Computed values

r²SCAN run on tetragonal Y2Pt3InAl4 [P-4m2] finished: Bader volume averaged over Y sites = 16.1 Å^3, Bader volume averaged over Pt sites = 33.9 Å^3, Bader volume averaged over In sites = 23.8 Å^3, Bader volume averaged over Al sites = 8.3 Å^3
r2SCAN+rVV10 run on orthorhombic AuAlTe2 [Pccm] finished: Bader volume averaged over Au sites = 31.3 Å^3, Bader volume averaged over Al sites = 8.4 Å^3, Bader volume averaged over Te sites = 42.1 Å^3
r²SCAN run on Ti5Pt3 [P63/mcm] finished: Bader volume averaged over Ti sites = 11.0 Å^3, Bader volume averaged over Pt sites = 25.3 Å^3
r²SCAN run on monoclinic Cu2GaSe2S [Cc] finished: Bader volume averaged over Cu sites = 14.2 Å^3, Bader volume averaged over Ga sites = 13.8 Å^3, Bader volume averaged over Se sites = 27.1 Å^3, Bader volume averaged over S sites = 24.6 Å^3
r²SCAN run on monoclinic Ca3C3S [Cm] finished: Bader volume averaged over Ca sites = 13.3 Å^3, Bader volume averaged over C sites = 17.0 Å^3, Bader volume averaged over S sites = 31.3 Å^3
r2SCAN+U run on orthorhombic CaV2O4 [C2221] finished: Bader volume averaged over Ca sites = 10.6 Å^3, Bader volume averaged over V sites = 8.0 Å^3, Bader volume averaged over O sites = 11.9 Å^3
r²SCAN run on cubic V2IrAl [F-43m] finished: Bader volume averaged over V sites = 10.9 Å^3, Bader volume averaged over Ir sites = 27.2 Å^3, Bader volume averaged over Al sites = 6.3 Å^3
r²SCAN run on orthorhombic Sc3TaN4 [Cmmm] finished: Bader volume averaged over Sc sites = 8.7 Å^3, Bader volume averaged over Ta sites = 10.9 Å^3, Bader volume averaged over N sites = 12.8 Å^3
r²SCAN run on cubic Mg6VH16 [Fm-3m] finished: Bader volume averaged over Mg sites = 5.5 Å^3, Bader volume averaged over V sites = 9.7 Å^3, Bader volume averaged over H sites = 10.1 Å^3
r²SCAN run on rhombohedral NaLi2InCl6 [R3] finished: Bader volume averaged over Na sites = 9.1 Å^3, Bader volume averaged over Li sites = 3.8 Å^3, Bader volume averaged over In sites = 13.7 Å^3, Bader volume averaged over Cl sites = 31.6 Å^3
r²SCAN run on orthorhombic Hf2Zn3Ga [Pmm2] finished: Bader volume averaged over Hf sites = 15.5 Å^3, Bader volume averaged over Zn sites = 16.6 Å^3, Bader volume averaged over Ga sites = 18.4 Å^3
r²SCAN run on monoclinic Ra2Ag5CmS6 [C2/m] finished: Bader volume averaged over Ag sites = 20.1 Å^3, Bader volume averaged over Ra sites = 29.8 Å^3, average QTAIM atomic volume of Cm = 19.8 Å^3, Bader volume averaged over S sites = 26.6 Å^3
r2SCAN+U run on K3Mn2Cl2F5 [I4/mmm] finished: Bader volume averaged over K sites = 19.0 Å^3, Bader volume averaged over Mn sites = 10.0 Å^3, Bader volume averaged over Cl sites = 32.3 Å^3, Bader volume averaged over F sites = 15.0 Å^3
r²SCAN run on tetragonal Mn3Co4Ge [I4/mmm] finished: Bader volume averaged over Mn sites = 10.3 Å^3, Bader volume averaged over Co sites = 11.9 Å^3, Bader volume averaged over Ge sites = 13.2 Å^3
r²SCAN run on trigonal Ba3PuRe2N8 [P-3m1] finished: Bader volume averaged over Ba sites = 24.8 Å^3, Bader volume averaged over Pu sites = 16.3 Å^3, Bader volume averaged over Re sites = 12.7 Å^3, Bader volume averaged over N sites = 16.6 Å^3
r²SCAN run on triclinic Cr2MnIr9 [P-1] finished: Bader volume averaged over Cr sites = 9.3 Å^3, Bader volume averaged over Mn sites = 9.4 Å^3, Bader volume averaged over Ir sites = 15.4 Å^3
r2SCAN+rVV10 run on RbAg3HfSe4 [P-43m] finished: Bader volume averaged over Rb sites = 30.2 Å^3, Bader volume averaged over Ag sites = 26.5 Å^3, Bader volume averaged over Hf sites = 14.8 Å^3, Bader volume averaged over Se sites = 36.9 Å^3
r²SCAN run on orthorhombic La3Mg3Al8 [Immm] finished: Bader volume averaged over La sites = 24.6 Å^3, Bader volume averaged over Mg sites = 10.7 Å^3, Bader volume averaged over Al sites = 26.1 Å^3
r²SCAN run on hexagonal LaPt2Au3 [P6/mmm] finished: Bader volume averaged over La sites = 21.4 Å^3, Bader volume averaged over Pt sites = 19.5 Å^3, Bader volume averaged over Au sites = 19.8 Å^3
r2SCAN+rVV10 run on monoclinic InSbF4 [P21/c] finished: Bader volume averaged over In sites = 28.6 Å^3, Bader volume averaged over Sb sites = 18.1 Å^3, Bader volume averaged over F sites = 14.6 Å^3
r2SCAN+rVV10 run on orthorhombic LuSeAt [Pmmn] finished: Bader volume averaged over Lu sites = 14.9 Å^3, Bader volume averaged over Se sites = 35.7 Å^3, Bader volume averaged over At sites = 54.1 Å^3
r²SCAN run on triclinic Mn2Al13 [P-1] finished: Bader volume averaged over Mn sites = 22.2 Å^3, Bader volume averaged over Al sites = 14.6 Å^3
r2SCAN+rVV10 run on Li4Ba3Bi4 [Immm] finished: Bader volume averaged over Li sites = 4.4 Å^3, Bader volume averaged over Ba sites = 29.9 Å^3, Bader volume averaged over Bi sites = 56.0 Å^3
r2SCAN+rVV10 run on monoclinic K4SbBr [C2/c] finished: Bader volume averaged over K sites = 27.3 Å^3, Bader volume averaged over Sb sites = 88.9 Å^3, Bader volume averaged over Br sites = 52.7 Å^3